Calculated properties

HfZrSi3 [Cc], -2.4% biaxial strain in the (001) plane / PET-OMat-S (machine-learned potential) / E_strained − E_unstrained: 10.16 meV per atom / average in-plane normal stress (+ tensile, − compressive): -4.050 GPa
Zn2Al3 [C2/m, #12], under biaxial strain of +2% in the (100) plane, other dimensions fixed / MACE-MPA-0 (machine-learned potential) / E_strained − E_unstrained: 5.794 meV per atom / average in-plane normal stress (+ tensile, − compressive): 2.723 GPa
InPO4 (indium phosphate) [P3121, #152], +3% [1-100]/[11-20] shear strain / SevenNet-l3i5 (machine-learned potential) / E_strained − E_unstrained: 0.395 meV per atom / σ_shear: 0.282 GPa
MgZnSi2O6 [R3, #146], under biaxial strain of +1.5% in the (10-10) plane, other dimensions fixed / GGA-PBEsol / E_strained − E_unstrained: 5.127 meV per atom / average in-plane normal stress (+ tensile, − compressive): 6.387 GPa
HfTiO4 (hafnium titanate) [Pc, #7], (001) plane strained biaxially by +1% / GGA-PBE / E_strained − E_unstrained: 1.876 meV per atom / average in-plane normal stress (+ tensile, − compressive): 2.897 GPa
Y2Mn2O7 [Fd-3m], +2% biaxial strain in the (110) plane / SevenNet-0 (machine-learned potential) / E_strained − E_unstrained: 9.105 meV per atom / average in-plane normal stress (+ tensile, − compressive): 6.146 GPa
Ba2TiSnO6 [P4/mmm, #123], (001) plane strained biaxially by -0.75% / LDA / E_strained − E_unstrained: 1.716 meV per atom / average in-plane normal stress (+ tensile, − compressive): -2.839 GPa
LaYCuO4 [Aem2, #39], (010) plane strained biaxially by +1.2% / MACE-MPA-0 (machine-learned potential) / E_strained − E_unstrained: 2.619 meV per atom / average in-plane normal stress (+ tensile, − compressive): 2.586 GPa